Simulation summary

crystal	system	method	remark	result
methylated amorphous SiO2 (a model of SiOCH), with 2.8 Si-CH3 and 1.4 OH per nm²	reaction O-H* + Si2Cl6 → O-SiCl3* + SiHCl3, 1.45 nm² cell, gas at 10 Pa	transition-state theory on HSE06-D3(BJ)//r2SCAN+rVV10	r2SCAN+rVV10 missed its lab check on sticking probabilities; one patch of a glass that a learned potential made; the slab may have a lower form; with estimated vibrations	common logarithm of the forward reaction rate coefficient (per second, from the adsorbed state) at 250 °C -3.7
amorphous Al2O3 with 7.2 OH per nm²	reaction O-[C4H12NSi]* + AlMe2(OiPr) → O-AlMe(OiPr)* + [C4H12NSi]Me (AlMe2(OiPr) = isopropoxodimethylaluminium) at a full inhibitor layer of bis(dimethylamino)dimethylsilane (bound by SiMe2(NMe2)2 + H* → SiC4H12N* + C2H7N; 1.8 per nm²), 1.11 nm² cell, gas at 10 Pa	transition-state theory on rev-vdW-DF2//r2SCAN+rVV10	not checked against measurements; one patch of a glass that a learned potential made; the slab has a lower form; with estimated vibrations	common logarithm of the forward reaction rate coefficient (per second, from the adsorbed state) at 250 °C -12.4
a-Si₃N₄ surface bearing 4.3 NH₂ groups and 4.3 NH groups per nm²	reaction Mo(CO)6 → Mo(CO)5* + CO at a full inhibitor layer of hexafluoroacetylacetone (enol) (bound by Hhfac + NH2* → C5HO2F6* + NH3; 1.7 per nm²), less one molecule per cell,, surface cell area 1.16 nm², p = 10 Pa	transition-state theory on ωB97M-V//r2SCAN+rVV10	not checked against measurements; its edge-sharing tetrahedra may be unusually reactive; one patch of a glass that a learned potential made; the slab has a lower form; with estimated vibrations	common logarithm of the forward reaction rate coefficient (per second, from the adsorbed state) at 250 °C -2.9
amorphous HfO₂ with 6.7 OH/nm²	reaction O-[C4H12NSi]* + MoCl5 → O-MoCl4* + [C4H12NSi]Cl at a full inhibitor layer of bis(dimethylamino)dimethylsilane (bound by SiMe2(NMe2)2 + H* → SiC4H12N* + C2H7N; 1.7 per nm²), surface cell area 1.19 nm², p = 10 Pa	transition-state theory on HSE06-D3(BJ)//r2SCAN+rVV10	not checked against measurements; an unconfirmed saddle; its electronic state is in doubt; one patch of a glass that a learned potential made; other bonds change too; with estimated vibrations	common logarithm of the forward reaction rate coefficient (per second, from the adsorbed state) at 400 °C 7.8
bare Ru(0001) slab	reaction [C5H14NSi]* + Ru(EtCp)2 → EtCp* + [C5H14NSi]Ru(EtCp)* (Ru(EtCp)2 = bis(ethylcyclopentadienyl)ruthenium) at a full inhibitor layer of (dimethylamino)trimethylsilane (bound by SiMe3(NMe2) → SiC5H14N* + ½ H2; 1.9 per nm²), surface cell area 1.57 nm², p = 10 Pa	transition-state theory on rev-vdW-DF2//r2SCAN+rVV10	not checked against measurements; from a constrained structure, not a true saddle; with estimated vibrations	common logarithm of the forward reaction rate coefficient (per second, from the adsorbed state) at 250 °C -34.4
bare W(110)	reaction Ru(tmm)(CO)3 → C7H5O3Ru* + H* (by C-H scission; Ru(tmm)(CO)3 = tricarbonyl(trimethylenemethane)ruthenium) at a full inhibitor layer of acetic acid (bound by AcOH → C2H3O2* + ½ H2; 7.4 per nm²), less one molecule per cell,, 1.48 nm² cell, gas at 10 Pa	transition-state theory on optB88-vdW//r2SCAN+rVV10	not checked against measurements; a lower path may exist; with estimated vibrations	common logarithm of the forward reaction rate coefficient (per second, from the adsorbed state) at 250 °C -17.8